DFT results

[mBEEF] monoclinic intermetallic TlInZn₂Bi₂ (Cm) (remark: doubtful: it includes the strain energy of another functional's geometry): enthalpy of formation = 0.12 eV per atom